Hf2Zr2S3Se5 (space group P1), neutral S vacancy (site 3 of 3), 24-atom cell, from the pure elements by SevenNet-l3i5+D3(BJ) (machine-learned potential) → energy of formation 3.69 eV
Ca2MgNi2 (space group P4/mbm, no. 127), point defect Va_Ni⁰, 30-atom supercell, referenced to the pure elements by HSE06 (remark: doubtful: it includes the strain energy of another functional's geometry) → energy of formation 0.08 eV
ZrSb (space group Cmcm, no. 63), point defect Va_Zr⁰ (10-fold site), 36-atom host supercell, Sb-rich regime by LDA (remark: doubtful: it includes the strain energy of another functional's geometry) → energy of formation 1.74 eV
TeBr4 (space group P-1, no. 2), point defect Va_Te⁰, 30-atom host supercell, Br-rich regime by PET-OMat-S+D3(BJ) (machine-learned potential) → energy of formation -0.79 eV
Ta2Sn2S7Se (space group P3m1), neutral S-on-Sn antisite (site 2 of 2), 48-atom cell, from the pure elements by r²SCAN+D3(BJ) → energy of formation 3.04 eV
YIrPtSi2 (space group P4/nmm, no. 129), point defect Pt_Ir⁰, 40-atom supercell, referenced to the pure elements by PBEsol → energy of formation 0.07 eV
TiAuAl2 (space group P4/mmm, no. 123), point defect Va_Al⁰, 32-atom supercell, referenced to the pure elements by PBEsol → energy of formation 2.20 eV
La2Pt3PdSn2 (space group P3m1, no. 156), point defect Va_La⁰ (8-fold site), 32-atom supercell, referenced to the pure elements by rev-vdW-DF2 (remark: doubtful: it includes the strain energy of another functional's geometry) → energy of formation 4.36 eV
YZr5N6 (space group C2/m, no. 12), point defect H_i⁰, 36-atom supercell, referenced to the pure elements by MACE-MPA-0 (machine-learned potential) → energy of formation 0.75 eV
Rh2AgZn3 (space group Cmmm, no. 65), point defect Va_Zn⁰ (14-fold site), 24-atom supercell, referenced to the pure elements by LDA (remark: doubtful: it includes the strain energy of another functional's geometry) → energy of formation 2.62 eV
MoNi3 (space group Pm-3n), neutral Mo vacancy, 32-atom cell, Ni-rich by PBEsol (remark: doubtful) → energy of formation 2.70 eV
La2Ag2Sn3 (space group P21/m, no. 11), point defect Va_La⁰ (12-fold site), 28-atom supercell, referenced to the pure elements by PBEsol → energy of formation 3.45 eV